crystal, system, theory, remark, transition level above valence band of GaAs (+1/0) [eV]
oxygen vacancy (V_O) close to the interface of arsenic-terminated GaAs(001) with Al2O3, "2.2 Å from the upper As-terminated (001) face of GaAs, interface 1, into amorphous Al2O3, 4 Al bonded", TASK, one site in one model; a metastable level in HSE06; includes a wider rearrangement of the stack; not converged with the cell's size; the same calculation in HSE06 missed its lab check, 0.20